Computed values

We ran r2SCAN+D3(BJ) on chalcopyrite CdP$_{2}$Si (+1.5% uniaxial strain parallel to [100]) and found that its mean atomic volume is 21.0 A^3/atom.

We ran RS-DDH on GaInP$_{2}$ (No. 160) and found that its calculated band-gap energy is 1.52 eV. As measured, Ga0.5In0.5P (alloy, F-43m) has a band gap of 1.98 eV.

We ran r2SCAN on Y4N3 (I4/mmm) and found that its near-Fermi-level density of states (DOS, window half-width ≈ 0.2 eV) is 0.306 states/eV per atom.

We ran LDA on LuAlWO6 (P312) and found that its calculated smallest valence-to-conduction band gap at the same k-point is 3.025 eV.

When C$_{6}$MoSi$_{4}$Zr (No. 25) is calculated with HSE12s, the mean atomic volume is 11.5 A^3/atom.

When Al$_{5}$Pt (No. 140) is calculated with r2SCAN, the calculated band-gap energy is 0.00 eV.

We ran HSE06 on CdAl4As4Se (R3m) and found that its calculated band-gap energy is 2.28 eV.

When FeSi-type RuSi (No. 198) (-0.5% uniaxial strain parallel to [110]) is calculated with PET-MAD-S 1.6 (machine-learned potential), the lowest zone-center optical phonon frequency (negative if imaginary) is 135.6 cm-1.

When Pb$_{5}$S$_{4}$Se$_{2}$Sn (No. 164) is calculated with r2SCAN (remark: doubtful), the harmonic average of the effective mass of holes over crystal directions is 0.126 mₑ.

We ran r2SCAN+D3(BJ) on Cs3KRb2Au3Cl3 (Cm) (remark: without LO-TO splitting) and found that its ω$_{max}$(Γ) is 126 cm-1.

We ran r2SCAN on Pd$_{5}$Sn (No. 12) ((010) plane strained biaxially by +3%) and found that its lowest zone-center optical phonon frequency (negative if imaginary) is 99.54 cm-1.

We ran r2SCAN on Si$_{3}$Sn (No. 187) (+0.5% uniaxial strain parallel to [0001]) and found that its mean atomic volume is 23.5 A^3/atom.